Computed values

DFT-r2SCAN run on Re2N in P63/mmc, species: O2 finished: energy liberated on incorporation of O2 = 4.80 eV per molecule, relative mass taken up as O2 in the first step = 16.6 %